Calculated properties

PbSnLi₂Se₃ in Cm by HSE06 -> average bond length from Sn to its 5 closest atoms 2.970 Å, average bond length from Pb to its 5 closest atoms 3.041 Å